Simulation summary

crystal & symmetry & case & theory & remark & result \\
\hline
(0001)-oriented α-Al$_2$O$_3$ with a hydroxylated surface (15.3 bridging OH sites/nm²) & - & band of the Al-O stretch of OH bonded to two Al (mixed with the bend of OH bonded to two Al; motion of the slab's own bonds; the higher in wavenumber of 2 such; one mode per cell) at the reacting site after the step O-H* + MoOCl4 → O-MoOCl3* + HCl, 1.4 nm² per periodic cell & rev-vdW-DF2 & not checked against measurements; the product may have lower forms; less sure, as it couples to atoms that were held & infrared intensity (per cell, field normal to the surface) 1.4 km/mol \\
the second intermediate in the aqueous cleavage of the Si-O bond of SiF3-OSiH3 (a cluster model of SiO2) by HF with acetic acid & - & 3 further explicit waters, etchant at 1 mol/L, its parts already together, associative path; at this point: adduct & B3LYP-D4/C-PCM & - & Si-O distance (bond to the leaving group) 1.886 Å \\
amorphous InGaZnO4 & - & reaction Zn-O + H2O → Zn-OH + H-O of one molecule with one Zn-O bond, at one 1.89 Å bond picked as typical, with the attacked Zn bonded to 4 O, and the leaving O to 2 Ga and 1 Zn at angles of 114° and 128° to the bond & transition-state theory on r2SCAN+rVV10 & not checked against measurements; a learned potential made the glass; other bonds change too; the search is unsure in glasses with a metal; the attacked bond doesn't fully break; no tunnelling or back reaction & log10 of the rate per bond in s⁻¹ (in equilibrium with the gas at 1 bar, 400 °C) -4.1; log10 of the rate per bond in s⁻¹ (in equilibrium with the gas at 1 bar, 900 °C) -0.2 \\
the reaction MoO2(acac)2(g) + 2 Si2H6(g) → Mo(s) + 2 CH3CCC(CH3)O(g) + 4 SiO(g) + 7 H2(g) & - & acac: acetylacetonate & CCSD(T) with measured sublimation enthalpies & - & reaction enthalpy at 298 K 7.89 eV \\
the reaction Ru(C2H4)Cl(CO)3* → RuCl(CO)3* + C2H4* on Al-terminated RuAl(100) & - & - & r2SCAN+rVV10//rev-vdW-DF2 & the same calculation in rev-vdW-DF2 missed its lab check; further bonds break past the saddle & activation barrier from the adsorbed reactant 0.97 eV \\
sinoite (Si$_2$N$_2$O) & - & P at the Si position, charge -2, spin 1/2, about C1 symmetry, nucleus: Si with 1 O at 1.62 Å and 3 N at 1.71 to 1.72 Å, 2.73 Å from the atom with the most spin & PBEsol on HSE06 geometries & this charge is never the stable one & net spin on the atom (in its Voronoi cell) 0.011 electrons \\
Al substituting for Ti at the coincidence interface of C54 TiSi2(001) with Ru(0001) & - & 1 solute atom per 0.79 nm², 1:3 surface cell match, 29.9° rotation, Ru strained by 2% and 1.4%, a < b < c setting & RPBE & the same calculation in r2SCAN missed its lab check; an idealized interface, with no sites tried inside the Ru; the conductor would break within itself first & Rice-Wang change in the work of separation per solute atom (negative if embrittling) (solute on the Ru fracture surface) -0.40 eV \\
gas-phase dissociative ionization e⁻ + CF2=CFCH=CH2 → C2F3 + C2H3⁺ + 2 e⁻ & - & parent molecule: 1,1,2-trifluoro-1,3-butadiene & B2GP-PLYP-D3(BJ)//ωB97X-D3(BJ) & this method's mean absolute error is over its lab check's limit & thermochemical threshold energy at 0 K 13.92 eV \\
amorphous SiO2 with 4.1 Si-CH3 per nm² & - & reaction MoOCl4 → MoOCl3* + Cl* (opening one of the surface's Si-O bonds), 1.45 nm² cell & optB88-vdW//r2SCAN+rVV10 & r2SCAN+rVV10 missed its lab check on barriers; a higher saddle may lie on the way; may include the release of crowding strain; one patch of a glass that a learned potential made; the slab may have a lower form & activation barrier (from the adsorbed state) 1.42 eV; transition-state energy (relative to the separated reactants) 0.59 eV \\
a free-standing (100) film of 8 cation layers cut from tetragonal (P42/nmc) Hf0.5Zr0.5O2 & - & indexed on a 3.6 × 3.6 × 5.2 Å cell, Hf and Zr in alternate planes, with 3 H2O taken up on each face per 37 Å² cell & r2SCAN+rVV10 & not checked against measurements; it may have no barrier to the lower form; some molecules are loosely bound and turn easily; sensitive to the arrangement of H; only metastable; the k-mesh can miss a band edge & electron affinity (from the bulk band edge, mean of both faces) 1.83 eV \\
non-polar orthorhombic (Pbcn) HfO2 with Zr on 75% of the cation sites, with the dopants filling adjacent cation planes in turn, normal to the polar phase's c axis & - & σ = 0, Zr$_{24}$Hf$_8$O$_{64}$ supercell & r2SCAN+rVV10 & - & volume per cation site 36.76 Å³ \\
solid Rh(hfac)3 & - & hypothetical molecular crystal built by substitution into the Cr analogue's structure, P21/c, 4 f.u. per primitive cell & rev-vdW-DF2 & - & density 2.226 g/cm³; lattice constant along the unique axis 13.015 Å \\
amorphous Ru$_{80}$P$_{20}$ with one Ru atom replaced by Rh & - & arithmetic mean over sites & PBEsol on r2SCAN geometries & the same calculation in r2SCAN missed its lab check; a learned potential made the glass; sites were chosen for an easy hop of the host's atom & activation energy of the vacancy hop relative to Ru's own (barrier difference less binding) -0.18 eV \\
Mo at a Σ = 7 (0001) twist boundary in hcp Ru & - & 1 solute atom per 1.33 nm² & RPBE & only its sign in r2SCAN was checked against measurements & Rice-Wang change in the work of separation per solute atom (negative if embrittling) (solute left where the cleavage finds it) 0.09 eV \\
3C-SiC & - & vanadium at the C position, q = +3, V relaxed off-site to a vacancy–interstitial-like geometry, no electron–phonon scattering, defect density 1e20 cm⁻³ & HSE06 (partly with r2SCAN force constants) + T-matrix and Boltzmann transport & the same calculation in r2SCAN missed its lab check on dopants that give free carriers; the defect's scattering is probably a little low; may not be converged in the phonon mesh & lattice thermal conductivity at 200 K 245 W/(m K); lattice thermal conductivity at 400 K 143 W/(m K); lattice thermal conductivity at 600 K 106 W/(m K) \\
gaseous MoO2F2 & - & name: difluorodioxomolybdenum & ωB97M-V//ωB97X-D3(BJ) & - & O 2p share of the orbital emptied by vertical ionization 98 %; root-mean-square radius of the orbital emptied by vertical ionization 1.5 Å \\
In-Ga-O in the amorphous phase (In:Ga at. ratio 1:2) & - & In atom (neighbours O at 2.09, 2.14, 2.18, 2.28 and 2.42 Å; nearest metal In at 3.13 Å; 2.01 Å from the defect) at an O vacancy (charge +1; the missing O was bonded to 2 In and 1 Ga; nearest metals Ga at 1.7 Å, In at 2.0 Å, In at 2.3 Å, Ga at 3.4 Å and Ga at 3.4 Å) & HSE06 on r2SCAN geometries & a learned potential made the glass; this form is never the stable one in HSE06 & net s spin on the atom (in its PAW sphere) 0.049 electrons; net p spin on the atom (in its PAW sphere) 0.029 electrons; net d spin on the atom (in its PAW sphere) 0.009 electrons \\
Si3N4 & P63/m & β-Si3N4-type structure, in tension along [10-11], other stresses relaxed & r²SCAN & - & shortest Si-N distance (among the unstrained crystal's neighbours, at the highest stress) 1.72 Å; longest Si-N distance (among the unstrained crystal's neighbours, at the highest stress) 2.07 Å \\
amorphous Ti$_{42}$Si$_8$N$_{50}$ with one Ti atom replaced by Cu & - & arithmetic mean over sites & r²SCAN & not checked against measurements; a learned potential made the glass; some hops differ from the host atom's; sites were chosen for an easy hop of the host's atom & binding energy to a neighbouring Ti vacancy (positive if they attract) 0.13 eV \\
Si(100)-(2×1) with H-Si-Si-H surface dimers (one H per dimer atom) & - & reaction Si-H* + MoO2Cl2 → Si-(MoO2Cl2·H)*, in-plane cell area 1.18 nm² & HSE06-D3(BJ)//r2SCAN+rVV10 & r2SCAN+rVV10 missed its lab check on barriers; a lower, reacted state exists & activation barrier (from the adsorbed state) 0.70 eV \\
borosilicate glass with four B to 15 Si (modelled as Si30B8O72) & - & reaction B-O + NH3 → B-NH2 + H-O of one molecule with one B-O bond, at one 1.36 Å bond picked for a low transition state, with the attacked B bonded to 3 O, and the leaving O to 1 B and 1 Si at an angle of 141° to the bond & PBE0-D3(BJ) on r2SCAN+rVV10 geometries & not checked against measurements; the glass is a bond-switching model & energy of the molecule beside the bond before it reacts (relative to the free gas and the empty glass) -1.07 eV \\
gaseous CrO2Cl2 & - & name: dichlorodioxochromium & binary-encounter-Bethe (BEB) theory on Hartree-Fock orbitals with an ωB97M-V threshold & not checked against measurements; its ionization threshold is unsure; Hartree-Fock's electronic state may differ from DFT's & peak total electron-impact ionization cross section 10.5 Å²; electron energy at the peak of the ionization cross section 88 eV \\
the third intermediate in the aqueous cleavage of the Si-N bond of SiH(NH2)2-NHSiH3 (a cluster model of hydrogen-rich nitride or polysilazane) by HF2⁻ & - & 3 further explicit waters, etchant at 1 mol/L, associative path; at this point: adduct & ωB97M-V/SMD//B3LYP-D4 & - & Si-N Wiberg bond order (bond to the leaving group) 0.41; intrinsic atomic orbital charge on the central Si 1.58 e; intrinsic atomic orbital charge on the leaving N -0.95 e \\
N$_2$O adsorbed on a bare MgO(100) slab & - & not dissociated, surface concentration 0.71E14 cm-2 & HSE06-D3//r2SCAN+rVV10 & - & adsorption energy (negative if bound) -0.35 eV \\